Simulation summary

formula & symmetry & theory & formation energy [eV/atom] \\
\hline
AgCu(SeO$_{4}$)$_{2}$ & P-1, No. 2 & r2SCAN+U & -0.68 \\
Ti$_{2}$Ir & Cmcm, No. 63 & r²SCAN & -0.76 \\
NiTaO$_{4}$ & I4$_{1}$md, No. 109 & r2SCAN+U & -2.21 \\
RhSi$_{3}$As$_{2}$ & P1, No. 1 & r²SCAN & -0.29 \\
Ag2AtF·H2O & P21 & r2SCAN+rVV10 & -0.86 \\
Ba$_{2}$AsI & R-3m, No. 166 & r2SCAN+rVV10 & -1.76 \\
KGeAsSe3 & P21/m & r2SCAN+rVV10 & -0.52 \\
Hf$_{4}$ZnC$_{2}$N & R-3m, No. 166 & r²SCAN & -1.11 \\
TlCoScF$_{6}$ & C2/m, No. 12 & r2SCAN+U & -3.11 \\
Na$_{2}$Li$_{2}$CeO$_{4}$ & C2/m, No. 12 & r²SCAN & -2.41 \\
CaNiPdSi$_{2}$ & I-4m2, No. 119 & r²SCAN & -0.70 \\
Mg$_{2}$ZnAs$_{2}$ & Ibam, No. 72 & r²SCAN & -0.53 \\
YNi$_{2}$Zn$_{4}$ & P4$_{2}$/mnm, No. 136 & r²SCAN & -0.34 \\
V$_{2}$Pt$_{9}$Au & P4/mmm, No. 123 & r²SCAN & -0.37 \\
Cs$_{4}$Ge$_{3}$Br$_{10}$ & I4/mmm, No. 139 & r2SCAN+rVV10 & -1.33 \\
Ti$_{2}$TaCo & P4/mmm, No. 123 & r²SCAN & -0.17 \\
C$_{21}$H$_{15}$F$_{2}$NO & P2$_{1}$, No. 4 & r2SCAN+rVV10 & -0.15 \\
Gd$_{2}$LuSbO$_{7}$ & Imma, No. 74 & r²SCAN & -3.16 \\
MgAgAuAl & F-43m, No. 216 & r²SCAN & -0.35 \\
La$_{2}$GeBi & Cmcm, No. 63 & r2SCAN+rVV10 & -1.03 \\
ScMgSn$_{4}$ & I4/mcm, No. 140 & r²SCAN & -0.18 \\
CoGa$_{2}$GeO$_{6}$ & C2/c, No. 15 & r2SCAN+U & -1.91 \\
LaPtAuAl$_{2}$ & P4/nmm, No. 129 & r²SCAN & -1.02 \\
Mn$_{3}$AlTe$_{6}$ & Pm, No. 6 & r2SCAN+rVV10 & -0.46 \\
CsK₂CeF₆ & R3, no. 146 & r2SCAN+U & -3.53 \\
La6RuBr10 & P-1 & r2SCAN+rVV10 & -1.90 \\
Rb$_{2}$TcI$_{5}$Br & I4mm, No. 107 & r2SCAN+rVV10 & -0.99 \\
NiRu$_{2}$Ir$_{9}$ & P4/mmm, No. 123 & r²SCAN & -0.02 \\
Rb$_{3}$NaMn$_{2}$Br$_{9}$ & P-3m1, No. 164 & r2SCAN+U+rVV10 & -1.54 \\
Eu$_{2}$Mn$_{5}$Al$_{12}$ & R-3m, No. 166 & r²SCAN & -0.32 \\
Ba$_{2}$LaNbO$_{6}$ & I4/m, No. 87 & r²SCAN & -3.29 \\
YPtAl$_{3}$ & Pnma, No. 62 & r²SCAN & -0.88 \\